r2SCAN meta-GGA gives monoclinic Ca-Pd-Cu compound Ca8Pd2Cu (Cm, #8) a mean atomic volume of 31 Å³/atom.
r2SCAN meta-GGA predicts that cubic Ti-Cr-Rh-Al compound TiCrRhAl (F-43m, #216) has a mean atomic volume of 14 Å³/atom.
r2SCAN meta-GGA gives CsCrH3 (P63/mmc) a mean atomic volume of 18 Å³/atom.
r²SCAN+U gives AgFeF5 (C2/c) a mean atomic volume of 14 Å³/atom.
r2SCAN meta-GGA predicts that tetragonal Ca2Pt4Ge3Bi (P-4m2, #115) has a mean atomic volume of 20 Å³/atom.
r2SCAN meta-GGA predicts that monoclinic CsKPbO3 (cesium potassium lead oxide) (C2/c, #15) has a mean atomic volume of 21 Å³/atom.
r²SCAN+U gives RbBa2PuO6 (P21/c) a mean atomic volume of 19 Å³/atom.
r²SCAN+U predicts that monoclinic Ti3Mn5Ca7SrO24 (Cm, #8) has a mean atomic volume of 11 Å³/atom.